First-principles data

orthorhombic PbSrRu2O6 (Imm2, orthorhombic) was studied in r2SCAN, where its density of states within about 0.2 eV of the Fermi energy equals 0.276 states/eV per atom, its spin polarization around the Fermi energy equals -93.44 % and its maximum site-projected spin moment equals 1.440 μ_B.
NaO (P42/mmc) was studied in PBEsol, where its crystallographic density Dx equals 1.968 g/cc, its ⟨dNN⟩ equals 2.144 Å, its cell parameter a equals 4.020 Å, its c lattice constant equals 4.071 Å and its average distance from the Na site to its 4 nearest neighbors equals 2.253 Å. Experiment gives NaO (P-62m) a density of 2.61 g/cm³.
monoclinic Ge5Si3 (Cm, monoclinic) (-1.5% equibiaxial strain in (001)) was studied in PBE, where its first-shell Ge bond distance (max.) equals 2.480 Å and its out-of-plane strain ε⊥ for the (001) orientation equals 0.789 %.
Within PBEsol, tetragonal Sc3AlN4 (I4/mmm, tetragonal) is found to have a mean atomic volume of 10.6 Å³ per atom.